{"formula": "hexagonal HfMo2N3", "sg": "P-6m2", "case": "under biaxial strain of +2.4% in the (0001) plane, other dimensions fixed", "xc": "DFT-r2SCAN", "mean distance to the nearest neighbour [Å]": 2.232, "shortest distance from N to its first shell of neighbours [Å]": 2.220, "longest distance from N to its first shell of neighbours [Å]": 2.281}
{"formula": "AlPS4", "sg": "P-42c", "case": "+2.4% biaxial strain in the (001) plane, other dimensions held", "xc": "PBE+D3(BJ)", "mean distance to the nearest neighbour [Å]": 2.109, "shortest distance from P to its first shell of neighbours [Å]": 2.075, "longest distance from P to its first shell of neighbours [Å]": 2.075}
{"formula": "rhombohedral CuGaF4", "sg": "R-3m", "case": "at the lattice parameters of CuInF4", "xc": "DFT-PBEsol", "mean distance to the nearest neighbour [Å]": 2.089, "mean distance from the Ga site to its 8 nearest neighbours [Å]": 2.147}
{"formula": "rocksalt LaSb", "case": "under biaxial strain of +1.5% in the (001) plane, other dimensions fixed", "xc": "DFT-PBE", "mean distance to the nearest neighbour [Å]": 3.273, "shortest distance from Sb to its first shell of neighbours [Å]": 3.273, "longest distance from Sb to its first shell of neighbours [Å]": 3.322}